DFT results

When non-crystalline SiO₀.₃₂N₁.₁₂ is calculated with r2SCAN+rVV10 (remark: a learned potential made the glass), the density is 2.905 g/cm³, the Young's modulus is 210 GPa, the mean coordination of the cations is 4.01, the mean bond length is 1.724 Å and the formation energy is -1.40 eV/atom. When amorphous Sb18Si18Te64 is calculated with r2SCAN with HSE06's shift (remark: a learned potential made the glass), the refractive index at 1550 nm is 3.701.